{"compound": "wurtzite-type AlN with indium substituted on 8.33% of the cation sites", "system": "(0001) film at -2% biaxial strain, one quasi-random Al44In4N48 cell, uniform polarization reversal through the layered hexagonal structure", "method": "r²SCAN", "remark": "not checked against measurements", "switching barrier Eb [meV per formula unit]": 640.0, "total energy change on polarization reversal with the dopant configuration frozen [meV per formula unit]": 0.1, "c-axis spontaneous polarization, half the polarization change on switching [μC/cm²]": 141.8}
{"compound": "benzene adsorbed on bare NiAl(110)", "system": "coverage 1.08 per nm², intact", "method": "r2SCAN+rVV10", "shortest nonbonded C···Al distance between adsorbate C and surface Al [angstrom]": 3.38}